CdIn2GeN4 in Pmn21 (anion: N) was studied in r2SCAN meta-GGA, where its reaction energy for hydrolysis to NH3 equals -0.93 eV per H₂O.
Within r2SCAN meta-GGA, Hf5N4 in R-3m (anion: N) is found to have a reaction energy for hydrolysis to NH3 of -2.62 eV per H₂O.
rock-salt HfN in Fm-3m (anion: N) was studied in r2SCAN meta-GGA, where its reaction energy for hydrolysis to NH3 equals -1.79 eV per H₂O.
W2N3 (ditungsten trinitride) in Cm (anion: N) was studied in r2SCAN meta-GGA, where its reaction energy for hydrolysis to NH3 equals -0.86 eV per H₂O.